| formula | symmetry | functional | crystal elongation from the Wulff construction | equilibrium crystal shape (ECS) flatness | largest {hkl} Wulff area fraction [%] | mean surface energy of the equilibrium morphology [J m⁻²] | 5 nm particle formation energy [eV atom⁻¹] | Wadell sphericity of the Wulff polyhedron |
|---|---|---|---|---|---|---|---|---|
| inverse spinel Zn2SnO4 | Imma | r²SCAN | 1.051 | 1.24 | 25 | 1.29 | -1.598 | 0.94 |
| calcium scandate | Pnma, No. 62 | r²SCAN | 1.06 | 1.09 | 35 | 1.39 | -3.561 | 0.931 |